DFT results

## Mg3SeS2 [Cmcm], carriers: holes
HSE results
HSE06 hole effective mass along the lightest direction: 0.91 m_e
largest eigenvalue of the HSE06 hole effective mass tensor: 2.89 m_e
assured hole density-of-states effective mass (HSE06): 1.32 m_e
valence band complexity factor Nv*K* from HSE06: 0.9
assured valence-band Fermi surface complexity factor Nv*K* from HSE06: 0.9
smallest HSE06-calculated vertical energy distance from the hole band to the next band near the VB edge: 0.07 eV